PbMg2P2 in P-3m1, No. 164 | PBEsol | change of the gap with temperature near 300 K at a fixed lattice: -0.143 meV/K | electronic permittivity in PBEsol: 15.8 | static permittivity in PBEsol: 53.1 | mean energy of the polar phonons in PBEsol: 23 meV